Simulation summary

Fe2TaTe3 (P21/m), at 600 K by r2SCAN+rVV10 → median speed (heat carriers along the best direction) 1.5 km/s, median lifetime (heat carriers along the best direction) 13 ps
dipalladium silicide (I4/mmm, no. 139) by r2SCAN meta-GGA → resistivity at 300 K (a) 7.3 μΩ cm, resistivity at 300 K (c) 5.0 μΩ cm; vs measured: Pd2Si (P-62m): resistivity = 18.91 μΩ cm (single crystal, in the basal plane, 293 K), resistivity = 13.73 μΩ cm (single crystal, along c, 293 K)